{"compound": "Ga2AsSb", "space_group": "P3m1", "system": "on the lattice of In2AsSb", "method": "DFT (LDA)", "average DOS within approximately ±0.2 eV of the Fermi level [states/eV per atom]": 0.062}
{"compound": "NaPbI3", "space_group": "Pm-3m", "method": "GW (G₀W₀@PBE)", "calculated E_gap [eV]": 1.89}